Computed values

Within HSE06, magnesium at the gallium position in InGa2As2Sb in I-4m2, #119 (substitution level 1/10) (remark: doubtful: it includes the strain energy of another functional's geometry) is found to have an energy of substitution of 0.4 eV.
Within PBEsol, a slab model of the (010) surface of La3Au2As4 (~8 Å thick, indexed on the ordered crystal's axes, outermost As replaced by Sb) is found to have a work function Φ of 4.2 eV.
The (100) face of CaPt2GaSi in P4/nmm, #129 (t_film = 8.3 Å) was studied in HSE12s, where its work function Φ equals 3.9 eV.
Within rev-vdW-DF2, a sheet of SnInSbTe4 in R3m (2 layers) is found to have an avg. NN distance r_NN of 3.042 Å, a thickness excluding van der Waals radii of 24.52 Å and a mean interlayer distance of 13.64 Å.
Iron at the gallium position (site 1 of 4) in In4Ga4SSe7 in Cm, #8 (substitution level 1/8) was studied in HSE06+D3(BJ), where its calculated occupied-unoccupied gap equals 0.366 eV, its total spin magnetic moment of the cell equals 5 μB and its largest atomic spin magnetic moment equals 3.745 μB.
ZrIn2Al in I4/mmm, #139 was studied in WC (remark: doubtful: it includes the strain energy of another functional's geometry), where its ΔH_f equals -0.3 eV/atom.
The (10-10) face of MgCu5 in R32, #155 (t_film = 6.5 Å) was studied in r2SCAN+rVV10, where its DOS within ~0.2 eV of E_F equals 0.365 states/eV per atom.
Within r²SCAN, As substituting for O (site 1 of 3) in NaH3N2C2O3 in P21/m (1 in 12) is found to have a total spin magnetic moment of the cell of 1 μB and a largest atomic spin magnetic moment of 0.239 μB.
Within optB88-vdW, the (100) face of Hf2PtGa2 in C2/m, #12 (t_film = 9.0 Å) is found to have a DOS within ~0.2 eV of E_F of 0.780 states/eV per atom.
The (110) face of Rb2AcOsO6 in Fm-3m, #225 (t_film = 6.1 Å) was studied in r²SCAN, where its avg. NN distance r_NN equals 2.105 Å, its slab thickness d between the centres of the outermost atoms equals 4.997 Å and its shortest interatomic distance equals 1.755 Å.
Within PBEsol, the (010) surface of Fe5Si in Cmmm (5.9 Å film) is found to have a surface formation energy of 3.1 J m-2.
Within MS-B86bl, chromium at the manganese position in PdBi2MnO6 in R3, #146 (substitution level 1/4) (remark: not the ground state; doubtful: the moment doesn't fit the electron count, so bands are partly filled on this k-mesh) is found to have a total spin magnetic moment of the cell of 10.26 μB and a largest atomic spin magnetic moment of 3.001 μB.
Tungsten at the tantalum position (site 2 of 3) in Ta6NbN7 in Pm, #6 (substitution level 1/12) was studied in r2SCAN+rVV10+SOC (remark: doubtful: it includes the strain energy of another functional's geometry), where its energy of substitution equals 2.0 eV.
The (100) face of double perovskite Sr2CoWO6 in I4/m, #87 (t_film = 8.3 Å) was studied in PBEsol (remark: not the ground state), where its work function Φ equals 4.2 eV.
Within PBEsol, a sheet of SrS2O6 in R3 (1 layer) (remark: doubtful: it includes the strain energy of another functional's geometry) is found to have a ΔH_f of -1.7 eV/atom.
A sheet of ScTeSe4 in C2/m (3 layers) was studied in rVV10 (remark: doubtful: the cells may differ in a second way, such as a distortion that only some of them made, so their differences needn't come from the stated change), where its DOS within ~0.2 eV of E_F equals 0.311 states/eV per atom.